First-principles data

SCAN run on tetragonal Ga1 Sb3 Zr2 (P-4m2) (remark: doubtful: it includes the strain energy of another functional's geometry) finished: enthalpy of formation = -0.66 eV atom⁻¹